Compound, Space group, System, Functional, Maximum dynamically screened moment of a d shell in the paramagnetic state [μB], Largest instantaneous d-shell magnetic moment [μB]
orthorhombic Co-Ni-Al compound CoNi3Al4, No. 65, "Zn_Al, 12.5% Zn doping", PBEsol+DMFT, 0.286, 1.339
monoclinic PdAgF4 (palladium silver fluoride), No. 12, "(100) face, 14.3 Å thick film", PBEsol+DMFT, 1.603, 1.728
cubic Ta-Fe-Au compound TaFe4Au, No. 216, -, PBEsol+DMFT, 1.357, 2.164
hcp Co, No. 194, "Hf_Co, substitution level 1/36", PBEsol+DMFT, 0.763, 1.625
cubic Sc-Fe-Ir-Rh compound ScFeIrRh, No. 216, "v_Ir^×, periodic cell with 32 atoms", PBEsol+DMFT, 2.951, 3.084
rhombohedral InCrO2 (indium chromium oxide), No. 166, "(11-20) face, 4.5 Å thick film", PBEsol+DMFT, 2.931, 3.087
tetragonal Mn3PtN (manganese platinum nitride), No. 115, "v_Mn^× (site 2 of 2), periodic cell with 40 atoms", PBEsol+DMFT, 3.249, 3.489
rhombohedral KRhSe2 (potassium rhodium selenide), No. 160, "Mn_Rh, 14.3% Mn doping", PBEsol+DMFT, 4.243, 4.335
(110)-oriented tetragonal Fe-Co-Ni compound FeCoNi3 surface, No. 107, 3.5 Å thick film, PBEsol+DMFT, 2.807, 2.928
orthorhombic Ba4NiSbO8, No. 65, "v_O^× (next to 1 Sb), periodic cell with 28 atoms", PBEsol+DMFT, 1.706, 1.802
trigonal Ta2V2CN3, No. 156, "C_N^× (site 1 of 3), periodic cell with 32 atoms", PBEsol+DMFT, 0.439, 1.786
CrTe2I, C2/m, -, PBEsol+DMFT, 3.479, 3.677
MnS, I-4m2, "In substituting for Mn, 1 in 16", PBEsol+DMFT, 4.759, 4.784
Co4Ag5Cu3, P3m1, -, PBEsol+DMFT, 1.402, 1.796
triclinic NiTe2V2O10, No. 2, "Va_O^× (next to 1 Te and 2 V), periodic cell with 30 atoms", PBEsol+DMFT, 1.797, 1.862
tetragonal GeS2, No. 137, "Cr_Ge, substitution level 1/8", PBEsol+DMFT, 2.032, 2.510